Formula & Symmetry & Method & Formation energy [eV per atom] \\
\hline
In6GaP2As5 & R3m & r2SCAN meta-GGA & -0.37 \\
orthorhombic La$_4$AsTe$_3$ & Cmmm, #65 & DFT (PBEsol) & -1.62 \\
monoclinic Cu$_2$CdSnSe$_3$Te & Cm, #8 & PET-OMAD-S+D3(BJ) (machine-learned potential) & -0.21 \\
trigonal TiV$_2$MoN$_4$ & P3m1, #156 & r2SCAN meta-GGA & -1.16 \\
cubic LiMgRhH$_6$ & F-43m, #216 & r2SCAN+SOC & -0.41 \\
monoclinic Y$_4$HfZr$_3$Sb$_4$ & C2/m, #12 & SevenNet-0 (machine-learned potential) & -0.81 \\
hexagonal ZrZnCu & P-6m2, #187 & MACE-MPA-0 (machine-learned potential) & -0.23 \\
Ba2Zn3Ag & R-3m & SevenNet-l3i5 (machine-learned potential) & -0.15 \\
tetragonal Cu$_2$IrAg & P4/mmm, #123 & r2SCAN meta-GGA & 0.17 \\
trigonal Sc$_2$O & P-3m1, #164 & r2SCAN meta-GGA & -2.11 \\
tetragonal RuIrNiAl$_3$ & P4mm, #99 & SevenNet-l3i5 (machine-learned potential) & -0.79 \\
Pt2Mo-type VNi2 & Immm & r2SCAN+rVV10 & -0.23 \\